HSE06 predicts that K4PdO4 (I4/m) has a largest magnitude of the magnetisation integrated over one Pd-centred atomic sphere of 0.70 μ_B and a largest magnitude of the magnetisation integrated over one O-centred atomic sphere of 0.28 μ_B. r2SCAN predicts that Na2PdAuIn4 (Amm2) has a V_zz(Pd) of 4.87 ×10²¹ V/m², a Pd-site field-gradient asymmetry parameter of 0.52, a magnitude of e²qQ/h at the Pd site of 77.7 MHz and a highest nuclear quadrupole resonance frequency of palladium of 22.2 MHz. r2SCAN gives hafnium nitride (P63/mmc) an electronic density of states N(E_F) with SO coupling of 0.10 per eV per atom and a SOC-corrected cohesive energy of 7.32 eV per atom. Experiment gives HfN (cubic, Fm-3m) a cohesive energy of 7.57 eV per atom (atomization energy from thermochemical data at 298 K). r2SCAN predicts that Cu6AuGe2 (Immm) has an unscreened plasma energy of the conduction electrons of 5.55 eV, a minimum principal-axis bare plasma energy ħω_p,min of 5.13 eV, a first (lowest) plasmon energy of 13.47 eV, a localised surface plasmon Q factor (−ε_1/ε_2) for 633 nm light of 0.50, a fraction of incident sunlight absorbed by an opaque specimen of 33 % and a visible light transmission (VLT) through a 10 nm film of 23 %. r2SCAN predicts that AgAu2Bi (P4/mmm) has an interband imaginary permittivity ε″ at 0.5 eV of 57, an interband imaginary permittivity ε″ at 0.75 eV of 33, an interband imaginary permittivity ε″ at 1 eV of 26, an interband imaginary permittivity ε″ at 1.25 eV of 24, an interband imaginary permittivity ε″ at 1.5 eV of 23 and an interband imaginary permittivity ε″ at 2 eV of 19. r2SCAN+rVV10 gives Na2LiBi (P63/mmc) a V/N of 27 Å³ per atom. r2SCAN predicts that Sr3Zn2In2 (C2/m) has a (ρλ)_max (worst transport axis) of 52.2 ×10⁻¹⁶ Ω m². r2SCAN gives ScMn3Ni8 (P3m1) a Sc 3d PDOS per atom integrated over occupied states of 2.0, an occupied Sc 3d band center relative to the Fermi level of -2.57 eV, a Mn 3d PDOS per atom integrated over occupied states of 5.6, an occupied Mn 3d band center relative to the Fermi level of -2.95 eV, a Ni 3d PDOS per atom integrated over occupied states of 8.9 and an occupied Ni 3d band center relative to the Fermi level of -2.22 eV. r2SCAN+U predicts that CaFeF6 (P-1) has a Fe 3d PDOS per atom integrated over occupied states of 5.4, an occupied Fe 3d band centre relative to the VBM of -5.88 eV, a F 2p PDOS per atom integrated over occupied states of 5.6 and an occupied F 2p band centre relative to the VBM of -2.56 eV. r2SCAN+rVV10 gives CH4NaO7P2Sm (P21/c) a distance between the nearest hydrogen and oxygen atoms of 0.97 Å, a distance between the nearest hydrogen and carbon atoms of 1.09 Å, a distance between the nearest phosphorus and oxygen atoms of 1.51 Å, a distance between the nearest samarium and oxygen atoms of 2.31 Å and a distance between the nearest sodium and oxygen atoms of 2.34 Å. r2SCAN+U gives K3Li2VF8 (P-3m1) a distance between the nearest lithium and fluorine atoms of 1.71 Å, a distance between the nearest vanadium and fluorine atoms of 1.94 Å and a distance between the nearest potassium and fluorine atoms of 2.41 Å. r2SCAN gives Ag7Au3Sn (P3m1) a density of states at the Fermi energy of 0.26 per eV per atom. r2SCAN+rVV10 predicts that Cd(CH4N2S)2(SCN)2·2H2O (P-1) has a ratio of bulk to shear moduli (K/G) of 2.22, a v_l of 3.73 km s⁻¹, a transverse elastic wave velocity v_t of 1.98 km s⁻¹, a Debye velocity of 2.21 km s⁻¹, a θ_Debye of 291 K and a κ_ph,min of 0.83 W/m·K. r2SCAN+rVV10 gives C10H9ClN4OS (P-1) an average partial charge on carbon by Bader partitioning of 0.27 e, an average partial charge on hydrogen by Bader partitioning of 0.21 e, an average partial charge on oxygen by Bader partitioning of -1.24 e, an average partial charge on nitrogen by Bader partitioning of -0.79 e, an average partial charge on sulfur by Bader partitioning of 0.07 e and an average partial charge on chlorine by Bader partitioning of -0.27 e. r2SCAN gives Zr2GaP (Cmcm) a perceptual lightness L* of 73, a CIE a* of -2, a CIE b* of 0.00 and a C*_ab of 2. r2SCAN predicts that Hf8In (I4/mmm) has an electronic density of states N(E_F) with SO coupling of 0.85 per eV per atom.